Ti3MnNi2Ga3 (P-62m) by r2SCAN+SOC → magnetocrystalline anisotropy energy per unit volume -0.29 MJ/m³, magnetic anisotropy ΔE -0.038 meV per magnetic atom
Cs2AgFeBr6 (Fm-3m) by r2SCAN+SOC → magnetocrystalline anisotropy energy per unit volume -0.0011 MJ/m³, magnetic anisotropy ΔE -0.0021 meV per magnetic atom